RbKW2O6 (space group Fm-3m); r2SCAN+rVV10 (remark: doubtful: the cell and its end members may not have kept one structure); excess enthalpy over a mechanical mixture of Pm-3m KWO3 and Pm-3m RbWO3: 2.525 meV atom⁻¹